Computed values

AlBN2 [No. 115] / r²SCAN (remark: doubtful: it includes the strain energy of another functional's geometry) / alloy formation enthalpy from the F-43m parent compounds BN and AlN: 352.3 meV atom⁻¹